r2SCAN predicts that an O atom (bonded to 3 In; 3.26 Å from the defect) at an O vacancy holding one H (charge +1; as H on metal; the missing O was bonded to 4 In; nearest metals In at 2.2 Å, In at 2.3 Å, In at 2.5 Å, In at 2.5 Å and Ga at 3.5 Å) in low-density non-crystalline InGaZnO4 (mass density 5.53 g/cm³) (remark: such values missed their lab check; a learned potential made the glass) has a ¹⁷O NMR quadrupolar coupling parameter C_Q of 5.21 MHz and an EFG asymmetry parameter η of 0.39.
ωB97M-V/SMD//B3LYP-D4 with no outer waters predicts that the aqueous conversion of [Ti(PO4)(OH)3(H2O)]²⁻ (distorted octahedral, singlet, ligand bound by 2 phosphoryl O) to [TiO(HPO4)(OH)2]²⁻ (square pyramidal, singlet, ligand bound by 2 phosphoryl O, protonated at phosphoryl O) (balanced by liquid water; ligand, in any protonation state: phosphate) (remark: not checked against measurements) has a standard Gibbs free energy change at 25 °C of -1.7 kJ/mol.
rev-vdW-DF2 gives Nb substituting for one Mo atom in the first layer of the Mo(110) surface (remark: this method missed its lab check on pure metals) a ΔE_sub (Nb from Nb(s), Mo to Mo(s)) of -0.54 eV and an E_segr from a like site at 4.4 Å depth to this site (negative if exothermic) of -0.14 eV.
r2SCAN+rVV10 gives ZnO (wurtzite) (stress-free, uniform polarization reversal through the layered hexagonal structure) a volume per cation site at the transition state of 22.41 Å³, a (c/a)_TS of 1.303 and a theoretical band gap (at the transition state) of 1.4 eV.